Calculated properties

reaction Ni(dmap)* + H* → Ni* + Hdmap* on Ni/Si-terminated NiSi(111), Hdmap: 1-dimethylamino-2-propanol, dmap: 1-dimethylamino-2-propoxide by rev-vdW-DF2 (remark: this method missed its lab check; the saddle is only one stage's, and another may be higher; a much lower path may exist; DFT didn't follow the whole path) → activation energy relative to the separately adsorbed reactants 2.45 eV
reaction RuCp2* + O* → Ru(cyclo[CCHCHCHCH])(Cp)* + OH* on Ru(10-11) by optB88-vdW//rev-vdW-DF2 (remark: the same calculation in rev-vdW-DF2 missed its lab check) → activation energy relative to the separately adsorbed reactants 1.12 eV